compound	symmetry	system	theory	result
(201)-oriented Mn2GeTe4 surface	Pnma	-	r²SCAN+rVV10	surface energy 0.49 J/m²
(121)-oriented MnWZr surface	Imma	-	r2SCAN	surface energy 2.48 J/m²
chromium oxytrifluoride (CrOF3)	P4_1	-	r²SCAN+U+rVV10	volume 11.4 Å³ per atom
AlFe3Ni4Cu8S16	P-4	-	r2SCAN	energy above competing phases 31 meV/atom; cohesive energy 4.07 eV/atom; states at Fermi level 0.48 per eV per atom
SnGa2ZnN4	Pc	-	r²SCAN+rVV10	bulk modulus 178 GPa
SrIn2Se2	R-3m	-	r²SCAN+rVV10	net magnetic moment 0.00 μB per atom
ordered GaAs0.25P0.75	P-43m	-	r2SCAN	net magnetic moment 0.00 μB per atom
Ca4MgTe3Se2	C2/m	-	r2SCAN	formation energy -1.85 eV per atom
Co7Ni	P-6m2	-	r2SCAN	largest atomic moment 1.93 μB; magnetisation 1.80 T; size of the spin polarisation at Fermi level 66 %; lead of parallel spins over the best other order 141 meV per magnetic atom
Ir6Mg2B	Fm-3m	-	r2SCAN	bulk modulus 253 GPa
Bi3AsO6	C2/m	-	r2SCAN	density 8.08 g/cm³; energy above competing phases 73 meV/atom; cohesive energy 3.92 eV/atom
HfZr2Ni2	C2/m	(001) surface, no spin	r2SCAN	work function 3.80 eV